Simulation summary

optB88-vdW//r²SCAN+rVV10 gives the reaction [C4H9S]* + Ta(NtBu)(NMe2)3 → NMe2* + [C4H9S]Ta(NtBu)(NMe2)2 (Ta(NtBu)(NMe2)3 = (tert-butylimido)tris(dimethylamido)tantalum) at a full inhibitor layer of butanethiol (bound by BuSH → C4H9S* + ½ H2; 6.1 per nm²) on bare Cu(111) slab (1.48 nm² surface unit cell) (remark: not checked against measurements; a surface atom is drawn up, over an unknown barrier; an inhibitor lifts off the surface, over an unknown barrier; from a constrained structure, not a true saddle) a saddle-point energy relative to the isolated reactants of 1.89 eV and an E_TS − E_IS, with the adsorbed state as initial state (IS) of 2.71 eV.

HSE06-D3(BJ)//r²SCAN+rVV10 predicts that the reaction O-[C3H9Si]* + Hf(NMe2)4 → O-Hf(NMe2)3* + [C3H9Si]NMe2 (Hf(NMe2)4 = tetrakis(dimethylamido)hafnium) at a full inhibitor layer of (dimethylamino)trimethylsilane (bound by SiMe3(NMe2) + H* → SiC3H9* + C2H7N; 3.1 per nm²) on hydroxyl-covered (-111) face of monoclinic-phase HfO2 with 2.3 singly coordinated and 2.3 bridging OH species per nm² (1.31 nm² surface unit cell) (remark: not checked against measurements; from a constrained structure, not a true saddle) has a saddle-point energy relative to the isolated reactants of 2.79 eV and an E_TS − E_IS, with the adsorbed state as initial state (IS) of 3.54 eV.

optB88-vdW//r²SCAN+rVV10 predicts that the reaction [C6H5N]H* + Ta(NtBu)(NMe2)3 → [C6H5N]Ta(NtBu)(NMe2)2* + HNMe2 (Ta(NtBu)(NMe2)3 = (tert-butylimido)tris(dimethylamido)tantalum) at a full inhibitor layer of aniline (bound by aniline → C6H6N* + ½ H2; 2.7 per nm²) on bare W(110) slab (1.48 nm² surface unit cell) (remark: not checked against measurements) has a saddle-point energy relative to the isolated reactants of 0.16 eV, an E_TS − E_IS, with the adsorbed state as initial state (IS) of 1.34 eV, a ΔE, separated reactants → adsorbed products of -0.66 eV and a reaction energy to the fully separated products, referenced to the separated reactants of -0.61 eV.

optB88-vdW//r²SCAN+rVV10 gives the reaction Ru(acac)3 → Ru(acac)2* + acac* (Ru(acac)3 = tris(acetylacetonato)ruthenium) at a full inhibitor layer of acetic acid (bound by AcOH → C2H3O2* + ½ H2; 7.6 per nm²) on bare Ru(0001) slab (1.57 nm² surface unit cell) (remark: not checked against measurements; a surface atom is drawn up, over an unknown barrier; from a constrained structure, not a true saddle) a saddle-point energy relative to the isolated reactants of 4.60 eV, an E_TS − E_IS, with the adsorbed state as initial state (IS) of 5.48 eV and an E_TS(inhibited) − E_TS(uninhibited), each at its best site of 7.51 eV.

rev-vdW-DF2//r²SCAN+rVV10 predicts that the reaction Mo(CO)6 → Mo(CO)5* + CO* at a full inhibitor layer of methanesulfonic acid (bound by MeSO3H → CH3SO3* + ½ H2; 5.6 per nm²) on bare TiN(100) surface (1.78 nm² surface unit cell) (remark: not checked against measurements; from a constrained structure, not a true saddle; its electronic state is in doubt) has a saddle-point energy relative to the isolated reactants of 6.98 eV, an E_TS − E_IS, with the adsorbed state as initial state (IS) of 7.27 eV and an E_TS(inhibited) − E_TS(uninhibited), each at its best site of 7.55 eV.

r²SCAN+rVV10 gives the reaction O-H* + Ru(tmm)(CO)3 → O-Ru(CO)3(tmm·H)* (Ru(tmm)(CO)3 = tricarbonyl(trimethylenemethane)ruthenium) at a full inhibitor layer of (3-aminopropyl)triethoxysilane (bound by APTES + H* → SiC7H18NO2* + C2H6O; 0.7 per nm²) on methylated amorphous SiO2 with 2.8 × 10¹⁴ Si-CH3/cm² and 1.4 × 10¹⁴ OH/cm² (SiOCH model) (1.45 nm² surface unit cell) (remark: not checked against measurements; one patch of a glass that a learned potential made; the slab may have a lower form) a saddle-point energy relative to the isolated reactants of 0.95 eV, an E_TS − E_IS, with the adsorbed state as initial state (IS) of 1.61 eV, an E_TS(inhibited) − E_TS(uninhibited), each at its best site of 0.50 eV and a ΔE, separated reactants → adsorbed products of -0.12 eV.

rev-vdW-DF2//r²SCAN+rVV10 predicts that the reaction MoOF3* + H2 → MoHF3(OH)* on amorphous MoO3 with 4.1 OH per nm² (a model of molybdenum's native oxide) on which MoOF4 has reacted with a surface O-H* to give O-MoOF3* and HF (1.46 nm² surface unit cell) (remark: not checked against measurements; from a constrained structure, not a true saddle; one patch of a glass that a learned potential made; the precursor's own reaction is doubtful) has a saddle-point energy relative to the isolated reactants of 2.05 eV.